Computed values

MoSi2 in I4/mmm, free-standing 0.78 nm thick (001) film, 6 atomic layers, both faces Si-terminated and cut 1.29 Å above the next Mo layer, with 9.7 F atoms/nm² adsorbed in an ordered layer on the top face, 300 K, current along [110] by r2SCAN (remark: not checked against measurements) → ballistic conductance per unit width for a Fermi level shift of -0.2 eV 4.60 G₀/nm, ballistic conductance per unit width for a Fermi level shift of -0.1 eV 4.53 G₀/nm, ballistic conductance per unit width for a Fermi level shift of +0.1 eV 6.02 G₀/nm, ballistic conductance per unit width for a Fermi level shift of +0.2 eV 6.58 G₀/nm
cubic Cu in Fm-3m, no. 225, free-standing 1.86 nm thick (111) film, 9 layers of atoms, upper face decorated with ordered fluorine adatoms (9 nm⁻²), J ∥ [1-21], T = 300 K by RPBE on rescaled r2SCAN geometries (remark: not checked against measurements) → ballistic Landauer conductance per width 23.0 G₀/nm, specific ballistic conductance G_b/A 0.934 ×10¹⁵ S/m², ballistic G/A as a fraction of the bulk value 0.870, conductivity relative to bulk at the same constant relaxation time 0.735, ballistic conductance relative to the clean film along the same crystal direction 0.889
Mo in Im-3m, free-standing 0.63 nm thick (100) film, 4 atomic layers, with 10.1 N atoms/nm² adsorbed in an ordered layer on the top face, 300 K, current along [011] by r2SCAN (remark: not checked against measurements; magnetic here, unlike the bulk, perhaps spuriously; functionals differ widely on its moments) → ballistic Landauer conductance per width 7.97 G₀/nm, specific ballistic conductance G_b/A 0.979 ×10¹⁵ S/m², ballistic G/A as a fraction of the bulk value 0.851, conductivity relative to bulk at the same constant relaxation time 0.468, relative contribution of the majority spin channel to the total ballistic conductance 53 %, ballistic conductance relative to the clean film along the same crystal direction 0.883
cubic Rh in Fm-3m, no. 225, free-standing 1.1 nm thick (111) film, 5 layers of atoms, upper face decorated with ordered fluorine adatoms (8 nm⁻²), J ∥ [1-21], T = 300 K by RPBE on rescaled r2SCAN geometries (remark: not checked against measurements) → ballistic conductance per unit width for a Fermi level shift of -0.2 eV 23.9 G₀/nm, ballistic conductance per unit width for a Fermi level shift of -0.1 eV 22.6 G₀/nm, ballistic conductance per unit width for a Fermi level shift of +0.1 eV 21.4 G₀/nm, ballistic conductance per unit width for a Fermi level shift of +0.2 eV 21.6 G₀/nm
cubic CoSi2 in Fm-3m, no. 225, free-standing 1.13 nm thick (110) film, number of atomic layers: 6, T: 300 K, transport axis: [001] by r2SCAN (remark: not checked against measurements) → ballistic conductance per unit width for a Fermi level shift of -0.2 eV 6.11 G₀/nm, ballistic conductance per unit width for a Fermi level shift of -0.1 eV 4.88 G₀/nm, ballistic conductance per unit width for a Fermi level shift of +0.1 eV 7.10 G₀/nm, ballistic conductance per unit width for a Fermi level shift of +0.2 eV 7.96 G₀/nm
Ru in P63/mmc, free-standing 1.88 nm thick (10-10) film, 16 atomic layers, both faces Ru-terminated and cut 0.78 Å above the next layer, 300 K, current along [0001] by r2SCAN (remark: not checked against measurements; magnetic here, unlike the bulk, perhaps spuriously; functionals differ widely on its moments) → ballistic Landauer conductance per width 26.9 G₀/nm, specific ballistic conductance G_b/A 1.11 ×10¹⁵ S/m², ballistic G/A as a fraction of the bulk value 0.661, conductivity relative to bulk at the same constant relaxation time 0.432, relative contribution of the majority spin channel to the total ballistic conductance 52 %
cubic RuAl in Pm-3m, no. 221, free-standing 0.63 nm thick (110) film, 3 layers of atoms, upper face decorated with ordered nitrogen adatoms (7.9 nm⁻²), J ∥ [1-10], T = 300 K by RPBE on rescaled r2SCAN geometries (remark: not checked against measurements) → ballistic conductance per unit width for a Fermi level shift of -0.2 eV 4.24 G₀/nm, ballistic conductance per unit width for a Fermi level shift of -0.1 eV 4.02 G₀/nm, ballistic conductance per unit width for a Fermi level shift of +0.1 eV 3.09 G₀/nm, ballistic conductance per unit width for a Fermi level shift of +0.2 eV 3.57 G₀/nm
cubic Al3Sc in Pm-3m, no. 221, free-standing 1.18 nm thick (111) film, 5 layers of atoms, upper face decorated with ordered nitrogen adatoms (3.5 nm⁻²), J ∥ [1-21], T = 300 K by PBEsol on rescaled r2SCAN geometries (remark: not checked against measurements) → ballistic Landauer conductance per width 4.61 G₀/nm, specific ballistic conductance G_b/A 0.304 ×10¹⁵ S/m², ballistic G/A as a fraction of the bulk value 0.536, conductivity relative to bulk at the same constant relaxation time 0.243, ballistic conductance relative to the clean film along the same crystal direction 0.870
tetragonal WSi2 in I4/mmm, no. 139, free-standing 0.23 nm thick (110) film, 1 ML, T = 300 K, I ∥ [1-1-1] by r2SCAN (remark: not checked against measurements; magnetic here, unlike the bulk, perhaps spuriously) → ballistic Landauer conductance per width 4.95 G₀/nm, specific ballistic conductance G_b/A 1.69 ×10¹⁵ S/m², ballistic G/A as a fraction of the bulk value 11.1, conductivity relative to bulk at the same constant relaxation time 12.9, relative contribution of the majority spin channel to the total ballistic conductance 41 %
cubic Ir in Fm-3m, no. 225, free-standing 0.39 nm thick (100) film, number of atomic layers: 2, T: 300 K, transport axis: [001] by r2SCAN (remark: not checked against measurements; the relaxation wasn't fully converged; magnetic here, unlike the bulk, perhaps spuriously; functionals differ widely on its moments) → ballistic Landauer conductance per width 10.7 G₀/nm, specific ballistic conductance G_b/A 2.15 ×10¹⁵ S/m², ballistic G/A as a fraction of the bulk value 1.06, conductivity relative to bulk at the same constant relaxation time 0.752, relative contribution of the majority spin channel to the total ballistic conductance 41 %
cubic Co in Fm-3m, no. 225, free-standing 1.8 nm thick (111) film, number of atomic layers: 9, T: 300 K, transport axis: [10-1] by RPBE on rescaled PBEsol geometries (remark: not checked against measurements; a lower magnetic state may have been missed) → ballistic Landauer conductance per width 29.4 G₀/nm, specific ballistic conductance G_b/A 1.23 ×10¹⁵ S/m², ballistic G/A as a fraction of the bulk value 0.773, conductivity relative to bulk at the same constant relaxation time 0.795, relative contribution of the majority spin channel to the total ballistic conductance 42 %
tetragonal Mo2N in I4_1/amd, no. 141, free-standing 0.75 nm thick (101) film, conduction along [010] at 300 K, slab of 12 atomic layers cleaved to leave Mo 0.94 Å above the underlying Mo/N plane on each face by r2SCAN (remark: not checked against measurements) → ballistic Landauer conductance per width 5.24 G₀/nm, specific ballistic conductance G_b/A 0.541 ×10¹⁵ S/m², ballistic G/A as a fraction of the bulk value 0.587, conductivity relative to bulk at the same constant relaxation time 0.408
cubic Ta in Im-3m, no. 229, free-standing 3.04 nm thick (110) film, number of atomic layers: 13, T: 300 K, transport axis: [001] by PBEsol on rescaled r2SCAN geometries (remark: not checked against measurements; a lower magnetic state may have been missed) → ballistic conductance per unit width for a Fermi level shift of -0.2 eV 73.5 G₀/nm, ballistic conductance per unit width for a Fermi level shift of -0.1 eV 70.8 G₀/nm, ballistic conductance per unit width for a Fermi level shift of +0.1 eV 63.3 G₀/nm, ballistic conductance per unit width for a Fermi level shift of +0.2 eV 60.3 G₀/nm
CoSi in P213, free-standing 1.1 nm thick (100) film, 20 atomic layers, both faces Co/Si-terminated and cut 0.87 Å above the next Co/Si layer, with 5.2 O atoms/nm² adsorbed in an ordered layer on the top face, 300 K, current along the more conductive in-plane <100> axis by RPBE on rescaled r2SCAN geometries (remark: not checked against measurements; another spin state competes) → ballistic conductance per unit width for a Fermi level shift of -0.2 eV 3.29 G₀/nm, ballistic conductance per unit width for a Fermi level shift of -0.1 eV 3.01 G₀/nm, ballistic conductance per unit width for a Fermi level shift of +0.1 eV 3.40 G₀/nm, ballistic conductance per unit width for a Fermi level shift of +0.2 eV 3.14 G₀/nm
tetragonal Al3Ti in I4/mmm, no. 139, free-standing 1.07 nm thick (001) film, D022 structure, 5 atomic layers, both faces Al-terminated, 300 K, current along [010] by r2SCAN (remark: not checked against measurements) → ballistic Landauer conductance per width 5.50 G₀/nm, specific ballistic conductance G_b/A 0.399 ×10¹⁵ S/m², ballistic G/A as a fraction of the bulk value 0.723, conductivity relative to bulk at the same constant relaxation time 0.522
cubic TiN in Fm-3m, no. 225, free-standing 1.83 nm thick (111) film, thickness 15 atomic layers, two Ti-terminated surfaces, T = 300 K, I ∥ [1-21] by PBEsol on rescaled r2SCAN geometries (remark: not checked against measurements) → ballistic conductance per unit width for a Fermi level shift of -0.2 eV 15.2 G₀/nm, ballistic conductance per unit width for a Fermi level shift of -0.1 eV 14.8 G₀/nm, ballistic conductance per unit width for a Fermi level shift of +0.1 eV 16.0 G₀/nm, ballistic conductance per unit width for a Fermi level shift of +0.2 eV 16.2 G₀/nm
cubic IrAl in Pm-3m, no. 221, free-standing 0.42 nm thick (110) film, number of atomic layers: 2, T: 300 K, transport axis: [1-10] by r2SCAN (remark: not checked against measurements) → ballistic conductance per unit width for a Fermi level shift of -0.2 eV 7.14 G₀/nm, ballistic conductance per unit width for a Fermi level shift of -0.1 eV 7.46 G₀/nm, ballistic conductance per unit width for a Fermi level shift of +0.1 eV 7.66 G₀/nm, ballistic conductance per unit width for a Fermi level shift of +0.2 eV 7.21 G₀/nm
hexagonal MoP in P-6m2, no. 187, free-standing 0.8 nm thick (0001) film, 5 atomic layers, Mo-terminated on both sides, ordered Cl adlayer of 5.5 atoms/nm² on the top surface, T = 300 K, transport along [1-100] by r2SCAN (remark: not checked against measurements; the adsorbed atoms are so close that they probably repel and overlap) → ballistic conductance per unit width for a Fermi level shift of -0.2 eV 8.63 G₀/nm, ballistic conductance per unit width for a Fermi level shift of -0.1 eV 7.64 G₀/nm, ballistic conductance per unit width for a Fermi level shift of +0.1 eV 5.48 G₀/nm, ballistic conductance per unit width for a Fermi level shift of +0.2 eV 5.72 G₀/nm
tetragonal NbP in I4_1md, no. 109, free-standing 0.67 nm thick (100) film, number of atomic layers: 4, T: 300 K, transport axis: [001] by PBEsol + non-self-consistent spin-orbit coupling on rescaled r2SCAN geometries (remark: not checked against measurements) → ballistic conductance per unit width for a Fermi level shift of -0.2 eV 1.42 G₀/nm, ballistic conductance per unit width for a Fermi level shift of -0.1 eV 1.65 G₀/nm, ballistic conductance per unit width for a Fermi level shift of +0.1 eV 3.02 G₀/nm, ballistic conductance per unit width for a Fermi level shift of +0.2 eV 2.58 G₀/nm
cubic Ag in Fm-3m, no. 225, free-standing 0.24 nm thick (111) film, 1 ML, T = 300 K, I ∥ [1-21] by PBEsol on rescaled r2SCAN geometries (remark: not checked against measurements) → ballistic conductance per unit width for a Fermi level shift of -0.2 eV 2.84 G₀/nm, ballistic conductance per unit width for a Fermi level shift of -0.1 eV 2.88 G₀/nm, ballistic conductance per unit width for a Fermi level shift of +0.1 eV 2.95 G₀/nm, ballistic conductance per unit width for a Fermi level shift of +0.2 eV 2.99 G₀/nm
orthorhombic TiSi2 in Fddd, no. 70, free-standing 1.7 nm thick (001) film, short axis a, long axis c, 8 layers of atoms, ordered N adsorption on the top surface only, areal density 5.1 at./nm², temperature 300 K, transport direction [1-10] by PBEsol on rescaled r2SCAN geometries (remark: not checked against measurements; functionals differ widely on its moments) → ballistic conductance per unit width for a Fermi level shift of -0.2 eV 10.9 G₀/nm, ballistic conductance per unit width for a Fermi level shift of -0.1 eV 10.5 G₀/nm, ballistic conductance per unit width for a Fermi level shift of +0.1 eV 9.56 G₀/nm, ballistic conductance per unit width for a Fermi level shift of +0.2 eV 10.4 G₀/nm
cubic W in Im-3m, no. 229, free-standing 0.45 nm thick (110) film, number of atomic layers: 2, T: 300 K, transport axis: [001] by PBEsol on rescaled r2SCAN geometries (remark: not checked against measurements) → ballistic Landauer conductance per width 9.67 G₀/nm, specific ballistic conductance G_b/A 1.68 ×10¹⁵ S/m², ballistic G/A as a fraction of the bulk value 1.70, conductivity relative to bulk at the same constant relaxation time 1.20
WC in P-6m2, free-standing 0.51 nm thick (10-10) film, 4 atomic layers, unlike faces with the top one C-terminated, 300 K, current along [1-210] by PBEsol on rescaled r2SCAN geometries (remark: not checked against measurements; functionals differ widely on its moments) → ballistic conductance per unit width for a Fermi level shift of -0.2 eV 11.6 G₀/nm, ballistic conductance per unit width for a Fermi level shift of -0.1 eV 11.0 G₀/nm, ballistic conductance per unit width for a Fermi level shift of +0.1 eV 8.90 G₀/nm, ballistic conductance per unit width for a Fermi level shift of +0.2 eV 8.33 G₀/nm
CoAl in Pm-3m, free-standing 1.84 nm thick (100) film, 13 atomic layers, both faces Al-terminated, 300 K, current along [010] by PBEsol (remark: not checked against measurements) → ballistic Landauer conductance per width 13.6 G₀/nm, specific ballistic conductance G_b/A 0.576 ×10¹⁵ S/m², ballistic G/A as a fraction of the bulk value 1.18, conductivity relative to bulk at the same constant relaxation time 1.12, relative contribution of the majority spin channel to the total ballistic conductance 66 %
cubic Pt in Fm-3m, no. 225, free-standing 2.94 nm thick (100) film, number of atomic layers: 15, T: 300 K, transport axis: [011] by r2SCAN on rescaled PBEsol geometries (remark: not checked against measurements) → ballistic conductance per unit width for a Fermi level shift of -0.2 eV 66.3 G₀/nm, ballistic conductance per unit width for a Fermi level shift of -0.1 eV 65.5 G₀/nm, ballistic conductance per unit width for a Fermi level shift of +0.1 eV 55.1 G₀/nm, ballistic conductance per unit width for a Fermi level shift of +0.2 eV 50.0 G₀/nm
tetragonal CuAl2 in I4/mcm, no. 140, free-standing 1.87 nm thick (101) film, slab of 30 atomic planes cleaved to leave Al 0.34 Å above the underlying Cu plane on each face, conduction along [010] at 300 K by RPBE on rescaled r2SCAN geometries (remark: not checked against measurements) → ballistic Landauer conductance per width 14.8 G₀/nm, specific ballistic conductance G_b/A 0.602 ×10¹⁵ S/m², ballistic G/A as a fraction of the bulk value 0.639, conductivity relative to bulk at the same constant relaxation time 0.403
orthorhombic NiSi in Pnma, no. 62, free-standing 0.84 nm thick (001) film, 12 atomic layers, Si termination top and bottom, bulk-truncated d_12(Si–Ni) = 0.59 Å, ordered F adatoms (5.9 nm⁻²) on the top face only, 300 K, I ∥ [010] by r2SCAN (remark: not checked against measurements) → ballistic conductance per unit width for a Fermi level shift of -0.2 eV 6.32 G₀/nm, ballistic conductance per unit width for a Fermi level shift of -0.1 eV 6.02 G₀/nm, ballistic conductance per unit width for a Fermi level shift of +0.1 eV 6.14 G₀/nm, ballistic conductance per unit width for a Fermi level shift of +0.2 eV 6.22 G₀/nm
cubic Nb in Im-3m, no. 229, free-standing 0.47 nm thick (110) film, number of atomic layers: 2, T: 300 K, transport axis: [1-1-1] by PBEsol + non-self-consistent spin-orbit coupling on rescaled r2SCAN geometries (remark: not checked against measurements) → ballistic Landauer conductance per width 10.3 G₀/nm, specific ballistic conductance G_b/A 1.71 ×10¹⁵ S/m², ballistic G/A as a fraction of the bulk value 0.892, conductivity relative to bulk at the same constant relaxation time 0.771
hexagonal TaN in P-6m2, no. 187, free-standing 0.72 nm thick (0001) film, thickness 5 atomic layers, two Ta-terminated surfaces, T = 300 K, I ∥ [11-20] by PBEsol on rescaled r2SCAN geometries (remark: not checked against measurements; functionals differ widely on its moments) → ballistic conductance per unit width for a Fermi level shift of -0.2 eV 9.81 G₀/nm, ballistic conductance per unit width for a Fermi level shift of -0.1 eV 9.41 G₀/nm, ballistic conductance per unit width for a Fermi level shift of +0.1 eV 7.05 G₀/nm, ballistic conductance per unit width for a Fermi level shift of +0.2 eV 5.87 G₀/nm
cubic NiSi2 in Fm-3m, no. 225, free-standing 0.76 nm thick (110) film, number of atomic layers: 4, T: 300 K, transport axis: [001] by PBEsol on rescaled r2SCAN geometries (remark: not checked against measurements) → ballistic conductance per unit width for a Fermi level shift of -0.2 eV 3.13 G₀/nm, ballistic conductance per unit width for a Fermi level shift of -0.1 eV 4.05 G₀/nm, ballistic conductance per unit width for a Fermi level shift of +0.1 eV 6.72 G₀/nm, ballistic conductance per unit width for a Fermi level shift of +0.2 eV 6.95 G₀/nm
cubic PtAl in P2_13, no. 198, free-standing 1.46 nm thick (100) film, 12 atomic layers, both surfaces Al/Pt-terminated and cut 0.92 Å above the next Al/Pt plane, T = 300 K, transport along the lower-conductivity in-plane <100> direction by r2SCAN (remark: not checked against measurements) → ballistic Landauer conductance per width 4.60 G₀/nm, specific ballistic conductance G_b/A 0.243 ×10¹⁵ S/m², ballistic G/A as a fraction of the bulk value 1.20, conductivity relative to bulk at the same constant relaxation time 1.22
cubic NiAl in Pm-3m, no. 221, free-standing 0.72 nm thick (100) film, 5 atomic layers, Al-terminated on both sides, ordered H adlayer of 6.1 atoms/nm² on the top surface, T = 300 K, transport along [010] by r2SCAN (remark: not checked against measurements) → ballistic conductance per unit width for a Fermi level shift of -0.2 eV 7.17 G₀/nm, ballistic conductance per unit width for a Fermi level shift of -0.1 eV 7.03 G₀/nm, ballistic conductance per unit width for a Fermi level shift of +0.1 eV 7.87 G₀/nm, ballistic conductance per unit width for a Fermi level shift of +0.2 eV 7.87 G₀/nm